{"formula": "cubic CsHgF3(110) on a cubic VFeSb(110) substrate", "xc": "r²SCAN+rVV10", "separation work [J/m^2]": 2.33, "minimum atom–atom distance between film and substrate [Å]": 1.79, "potential step due to the interface dipole [eV]": 1.21}
{"formula": "Hf5Si3 on Si(001), with segregated In", "xc": "r²SCAN with HSE06 band edges", "remark": "this method failed its lab check", "electron injection barrier [eV]": 0.33, "hole injection barrier [eV]": 0.79}
{"formula": "TiN(001) on Pt2Si(112) (ThH2 structure)", "xc": "r²SCAN+rVV10", "ideal work of separation (W_sep) [J/m^2]": 1.92, "effective work of adhesion min(W_sep, 2γ_metal) [J/m^2]": 1.92, "Young contact angle θ_Y [degrees]": 85, "interfacial separation [Å]": 2.59}
{"formula": "crystalline Ni3Ru on amorphous HfO2", "xc": "r²SCAN with HSE06 band edges", "remark": "a learned potential made the glass; doubtful", "hole injection barrier [eV]": 3.558}
{"formula": "Cc Cu2SnS3(010) on F-43m InAs(110)", "xc": "r²SCAN+rVV10", "separation work [J/m^2]": 0.68, "minimum atom–atom distance between film and substrate [Å]": 2.34, "potential step due to the interface dipole [eV]": 0.85}
{"formula": "BL FeBr3", "xc": "r²SCAN+rVV10", "remark": "this method failed a lab check: normal stiffness", "normal stiffness per unit area [GPa/nm]": 44.0}
{"formula": "V(110) on a Sn-terminated Zr2SnC(0001) (211 MAX structure) substrate", "xc": "r²SCAN+rVV10", "ideal work of separation (W_sep) [J/m^2]": 3.53, "effective work of adhesion min(W_sep, 2γ_metal) [J/m^2]": 3.53, "Young contact angle θ_Y [degrees]": 78, "interfacial separation [Å]": 2.29}
{"formula": "orthorhombic ZrPtGe(100) on a tetragonal AlInP2(001) [zincblende (100)] substrate", "xc": "r²SCAN+rVV10", "minimum atom–atom distance between film and substrate [Å]": 2.35, "potential step due to the interface dipole [eV]": -0.51}
{"formula": "Nb3In–SiGe(110) interface", "xc": "r²SCAN with HSE06 band edges", "remark": "this method failed its lab check", "electron injection barrier [eV]": 0.61, "hole injection barrier [eV]": 0.43}
{"formula": "P63mc ZnO(10-10) on P42/mnm SnO2(110)", "xc": "r²SCAN+rVV10", "separation work [J/m^2]": 1.40, "minimum atom–atom distance between film and substrate [Å]": 1.87, "potential step due to the interface dipole [eV]": -1.29}
{"formula": "TiN(001) on KCl(110) (rock salt structure)", "xc": "r²SCAN+rVV10 with HSE06 band edges", "electron injection barrier [eV]": 1.58}
{"formula": "WB–diamond(001) interface", "xc": "r²SCAN with HSE06 band edges", "remark": "this method failed its lab check", "electron injection barrier [eV]": 4.36, "hole injection barrier [eV]": 0.94}
{"formula": "cubic SrMg(110) on a rhombohedral LiPb(11-20) substrate", "xc": "r²SCAN+rVV10", "separation work [J/m^2]": 1.19, "minimum atom–atom distance between film and substrate [Å]": 3.07, "contact potential difference Φ(SrMg) − Φ(LiPb) [eV]": -0.86}
{"formula": "monolayer SnS on VSe2", "xc": "r²SCAN+rVV10 with HSE06 band edges", "remark": "this method failed a lab check: a barrier's change between two contacts, against spectra", "electron injection barrier [eV]": 1.795, "hole injection barrier [eV]": 0.342}
{"formula": "tetragonal XeF2(110)/eulytine-type Bi4Ge3O12(110) stack", "xc": "r²SCAN+rVV10 with HSE06 band edges", "barrier height for holes going from XeF2 to Bi4Ge3O12 [eV]": -0.85}
{"formula": "CrB-type TaB(111) on a trigonal Te(10-10) substrate", "xc": "r²SCAN+rVV10", "remark": "this method failed a lab check: work of separation", "separation work [J/m^2]": 2.04}
{"formula": "Se_Si at the C54-TiSi2(010)/Si(001) interface", "case": "1.35×10¹⁴ per cm²", "xc": "HSE06", "remark": "the contact is strongly strained; an idealized interface; the same calculation in r2SCAN failed its lab check", "segregation energy from bulk Si [eV]": -2.38, "difference in dopant formation energy, interface minus bulk C54-TiSi2 [eV]": -0.71, "partition energy between C54-TiSi2 and Si (E in C54-TiSi2 minus E in Si) [eV]": -1.67}
{"formula": "interfacial antimony impurity on silicon lattice sites, PtSi(110) on Si(111)", "case": "1.3×10¹⁴ per cm²", "xc": "HSE06", "remark": "an idealized interface; the same calculation in r2SCAN failed its lab check", "segregation energy from bulk Si [eV]": -1.18, "ΔE_seg (PtSi bulk → interface) [eV]": -1.53, "partition energy ΔE_part (PtSi − Si) [eV]": 0.34, "Δφ_Bn, doped minus clean interface [eV]": -0.10}
{"formula": "Y(0001) on a KCl(001) (rock salt structure) substrate", "xc": "r²SCAN+rVV10", "remark": "this method failed a lab check: a work of adhesion's change between two substrates", "ideal work of separation (W_sep) [J/m^2]": 0.48, "effective work of adhesion min(W_sep, 2γ_metal) [J/m^2]": 0.48, "Young contact angle θ_Y [degrees]": 127}
{"formula": "amorphous Dy0.6Si0.4O1.7 on SiGe3", "xc": "r2SCAN", "remark": "a learned potential made the glass; this method failed its lab check", "density of the dielectric [g/cm³]": 6.035, "ε_∞ of the gate dielectric": 3.148}
{"formula": "amorphous P0.7Hf0.3O2.35 on 4H-SiC", "xc": "r²SCAN with hybrid band edges", "remark": "a learned potential made the glass", "hole injection barrier [eV]": 2.11}
{"formula": "Co(0001) on a Ti-terminated Ti2AlC(0001) (211 MAX structure) substrate", "xc": "r²SCAN+rVV10", "interfacial separation [Å]": 2.17}
{"formula": "vertical GeSe/SnSe2 heterostructure of monolayers", "xc": "HSE06 with r²SCAN's spin-orbit shift", "remark": "unreliable, as it has next to no gap", "theoretical band gap E_g of SnSe2 [eV]": 1.452, "theoretical band gap E_g of GeSe [eV]": 1.819}
{"formula": "chalcopyrite AgInTe2(110)/tetragonal CdZnTe2(100) [zincblende (110)] stack", "xc": "r²SCAN+rVV10 with HSE06 band edges", "remark": "not checked against measurements", "barrier height for holes going from AgInTe2 to CdZnTe2 [eV]": 0.19, "barrier height for electrons going from CdZnTe2 to AgInTe2 [eV]": -0.55}
{"formula": "hexagonal Zr5Si3(10-10) on a cubic FeCo(110) substrate", "xc": "r²SCAN+rVV10", "separation work [J/m^2]": 4.19, "minimum atom–atom distance between film and substrate [Å]": 2.42, "contact potential difference Φ(Zr5Si3) − Φ(FeCo) [eV]": -0.59}
{"formula": "junction between Ca0.5Ba0.5TiO3 and YIn0.5Sc0.5O3 on a (001) Ca0.5Ba0.5TiO3 substrate", "xc": "a dielectric-dependent hybrid with spin–orbit coupling", "barrier height for holes going from Ca0.5Ba0.5TiO3 to YIn0.5Sc0.5O3 [eV]": 0.312, "theoretical band gap E_g of Ca0.5Ba0.5TiO3 [eV]": 3.390, "theoretical band gap E_g of YIn0.5Sc0.5O3 [eV]": 6.551}
{"formula": "a-Ho2Si2O7 on Si", "xc": "r2SCAN", "remark": "a learned potential made the glass; this method failed its lab check", "density of the dielectric [g/cm³]": 5.443, "ε_∞ of the gate dielectric": 2.936}
{"formula": "tetragonal FePd(100) on a t-HfO2(100) substrate", "xc": "r²SCAN+rVV10", "minimum atom–atom distance between film and substrate [Å]": 1.96, "potential step due to the interface dipole [eV]": 1.11}
{"formula": "body-centered cubic Nb(110) on a B2 TlCl(110) substrate", "xc": "r²SCAN+rVV10", "minimum atom–atom distance between film and substrate [Å]": 2.56, "potential step due to the interface dipole [eV]": 0.58}
{"formula": "junction between Ga0.125In0.875As and GaSb0.25As0.75 on a (110) InP substrate", "xc": "HSE06 with spin–orbit coupling", "barrier height for electrons going from Ga0.125In0.875As to GaSb0.25As0.75 [eV]": 0.231, "barrier height for holes going from Ga0.125In0.875As to GaSb0.25As0.75 [eV]": -0.139, "theoretical band gap E_g of Ga0.125In0.875As [eV]": 0.410, "theoretical band gap E_g of GaSb0.25As0.75 [eV]": 0.501}
{"formula": "rhombohedral BaSnF6(10-10)/tetragonal Ba3SiO5(001) stack", "xc": "r²SCAN+rVV10 with HSE06 band edges", "barrier height for holes going from BaSnF6 to Ba3SiO5 [eV]": -6.04, "barrier height for electrons going from Ba3SiO5 to BaSnF6 [eV]": -3.23}
{"formula": "Ag(111) on Ti-ended CaTiO3(010) (orthorhombic perovskite structure)", "xc": "r²SCAN+rVV10", "interfacial separation [Å]": 2.31}